crystal; space group; functional; result
LiScS2; #8; r²SCAN; E_form -2.00 eV/atom
Ni5Be3; #123; r²SCAN; V/N 9.1 Å3/atom